Calculated properties

crystal, symmetry, theory, energy of mixing from BN and BP in the F-43m structure [meV/atom]
B2PN, P-4m2, DFT-PBE, 532.2